Calculated properties

Crystal  System  Theory  Result
bare Si(001)-(2×1) surface, biaxial strain +3.0%  reaction BH3(g) → BH2* + H* (dissociative adsorption) at the two atoms of one dimer (bare Si and bare Si), 2.51 nm² slab cell  r²SCAN+rVV10  zero-point vibrational contribution to the activation energy out of the adsorbed precursor state -0.04 eV; zero-point vibrational energy (ZPVE) correction to the TS energy, relative to the separated reactants 0.06 eV; change in zero-point energy on adsorption, before reaction 0.10 eV; ΔZPE of reaction (separated reactants → product) 0.07 eV
OH-terminated α-cristobalite SiO2(101) with 4.9 OH nm⁻² as single silanols  reaction O-H* + SiH2(NEt2)2 → O-SiH(NEt2)2* + H2 (first ligand exchange), periodic cell with a 1.63 nm² cross section  r²SCAN+rVV10  ZPVE correction to ΔE‡ referenced to the adsorbed reactants -0.08 eV; ZPE contribution to the barrier height measured from the separated reactants -0.08 eV; ZPE contribution to the adsorption energy of the intact reactant 0.00 eV; zero-point energy correction to the reaction energy (separated reactants to separated products) -0.21 eV
H-covered Ge(110) with one adatom bound to each topmost Ge  etch step (*Ge)(*GeH)2GeH + HCl(g) → (*Ge)(*GeH)GeHCl + *GeH2 (HCl breaking the Ge-Ge chain bond), periodic slab with a lateral area of 1.36 nm²  r²SCAN+rVV10  barrier ZPE correction (referenced to the adsorbed initial state) -0.06 eV; zero-point vibrational energy (ZPVE) contribution to the transition state energy relative to isolated reactants -0.03 eV; change in zero-point energy upon adsorption, before reaction 0.03 eV; ΔZPE of reaction, from isolated reactants to product 0.06 eV
otherwise H-covered Si(001)-2×1  reaction SiH3Cl(g) → SiH3* + Cl* (dissociative adsorption) at neighbouring atoms of two dimers in one row (bare Ge and bare Ge), 2.36 nm² cell  r²SCAN+rVV10  zero-point vibrational contribution to the activation energy out of the adsorbed precursor state 0.01 eV; zero-point vibrational energy (ZPVE) correction to the TS energy, relative to the separated reactants 0.02 eV; change in zero-point energy on adsorption, before reaction 0.01 eV; ΔZPE of reaction (separated reactants → product) 0.01 eV
otherwise H-covered 4H-SiC(000-1) with bilayer steps  reaction Si2H6(g) → SiH3* + SiH3* (dissociative adsorption; SiH3 goes to the C atom and SiH3 to the Si atom) at an atom of a step's edge and a top atom bonded to it (bare Si and bare C), 2.62 nm² cell  r²SCAN+rVV10  zero-point vibrational contribution to the activation energy out of the adsorbed precursor state -0.02 eV; zero-point vibrational energy (ZPVE) correction to the TS energy, relative to the separated reactants 0.02 eV; change in zero-point energy on adsorption, before reaction 0.03 eV
β-phase Si3N4(0001) with surface group densities of 6.0 nm⁻² (NH2) and 6.0 nm⁻² (NH)  reaction N-SiH2Cl* + NH3 → N-SiH2(NH2)* + HCl (co-reactant's ligand exchange; following N-H* + SiH2Cl2 → N-SiH2Cl* + HCl; the grafted Si is bonded to one NH of the surface), 1.50 nm² slab cell  r²SCAN+rVV10  zero-point vibrational contribution to the activation energy out of the adsorbed precursor state 0.02 eV; zero-point vibrational energy (ZPVE) correction to the TS energy, relative to the separated reactants 0.09 eV; change in zero-point energy on adsorption, before reaction 0.07 eV; zero-point energy correction to the reaction energy from the separated reactants to the separated products -0.07 eV